Simulation summary

orthorhombic Co2V (Immm, No. 71) by DFT-PBEsol → V/N 11 Å^3/atom
MgHgTe2 (R3m), on the lattice of MgCdTe2 by DFT-PBEsol → calculated E_gap 0.3 eV
wurtzite ZnSe, -4.5% biaxial strain in the (10-10) plane, other dimensions held by DFT (r2SCAN) → E_strained − E_unstrained 48.66 meV per atom, mean in-plane stress σ∥ (positive = tensile) -8.360 GPa
rhombohedral Ge2BiSbTe5 (R3m, No. 160) by r2SCAN+rVV10 → unit-cell edge length a 4.233 Å, c 54.09 Å, mass density 6.612 g cm⁻³, mean nearest-neighbor separation 2.940 Å
ZnGeO3 ilmenite, +1.2% biaxial strain in the (0001) plane by DFT-PBEsol → V/N 10 Å^3/atom
cubic TaTlSr2O6 (Fm-3m, No. 225) by DFT (r2SCAN) → electron effective mass m* 0.36 m0
tetragonal HfGeO4 (I4_1/amd, No. 141) by DFT (r2SCAN) → mass density 7.516 g cm⁻³, mean nearest-neighbor separation 1.804 Å, unit-cell edge length a 6.671 Å, c 6.258 Å, Ge–neighbour distance averaged over the 4 closest atoms 1.742 Å
tetragonal Zr2Ge (I4/mcm, No. 140) by HISS (remark: without LO-TO splitting) → highest-frequency Γ mode without LO–TO splitting 263 cm^-1
orthorhombic CuAuLaCa (Amm2, No. 38), on the lattice of CaLaPdCu by MS-B86bl → near-Fermi-level density of states (DOS, window half-width ≈ 0.2 eV) 0.712 states/eV per atom, average vF 3.627 10⁵ m/s
Mg2Zn3HgO6 (C2) by MACE-MPA-0 (machine-learned potential) → E_form -1.6 eV atom⁻¹
Na2InGaS4 (I-42m) by DFT (LDA) → V/N 24 Å^3/atom
rhombohedral Al2Ga2BSb5 (R3m, No. 160) by DFT-PBEsol → near-Fermi-level density of states (DOS, window half-width ≈ 0.2 eV) 0.035 states/eV per atom, shear modulus (VRH average) 32.17 GPa, Young's modulus (Voigt–Reuss–Hill average) 81.42 GPa, second-order elastic constant C11 101.3 GPa, second-order elastic constant C12 35.83 GPa, second-order elastic constant C13 31.11 GPa
CuAu2AgIn (P3m1) by DFT-PBEsol → unit-cell edge length a 4.388 Å, c 5.475 Å, mass density 12.37 g cm⁻³, mean nearest-neighbor separation 2.642 Å
trigonal Ti3S5Te (P31m, No. 157) by rSCAN → near-Fermi-level density of states (DOS, window half-width ≈ 0.2 eV) 0.161 states/eV per atom
trigonal Al2CuNiCo (P3m1, No. 156) by rSCAN (remark: doubtful: it includes the strain energy of another functional's geometry) → E_form -0.2 eV atom⁻¹
cubic PdPtHfSc (F-43m, No. 216) by SevenNet-l3i5 (machine-learned potential) (remark: without LO-TO splitting) → highest-frequency Γ mode without LO–TO splitting 181 cm^-1